Formula & Space group & Case & Theory & Remark & Average phonon-defect scattering rate at 1.5 THz due to force-constant changes only [ns⁻¹] & Average phonon-defect scattering rate at 2 THz due to force-constant changes only [ns⁻¹] & Average phonon-defect scattering rate at 3 THz due to force-constant changes only [ns⁻¹] & Average phonon-defect scattering rate at 4 THz due to force-constant changes only [ns⁻¹] & Average phonon-defect scattering rate at 6 THz due to force-constant changes only [ns⁻¹] & Average phonon-defect scattering rate at 8 THz due to force-constant changes only [ns⁻¹] \\
\hline
α-Ga2O3 & R-3c & Na on Ga's site, charge -2, no free-carrier scattering, 1e20 defects/cm³ & r²SCAN + T-matrix and Boltzmann transport & this method missed its lab check on dopants that give free carriers; the defect's scattering is probably a little low & 0.72 & 2.5 & 21 & 63 & 73 & 120 \\